Calculated properties

Q: What does B3LYP-D4/C-PCM with 12 explicit outer waters give for the aqueous [Fe(C6H4O2)3]³⁻ ion (octahedral, sextet, ligand bound by 6 phenolic O; ligand, in any protonation state: catecholate)?
A: The mean Fe–O(phenolic) bond length is 2.049 angstrom, the number of H-bonds donated to outer-shell waters is 0.00 and the number of HOH···solute hydrogen bonds from the outer waters is 9.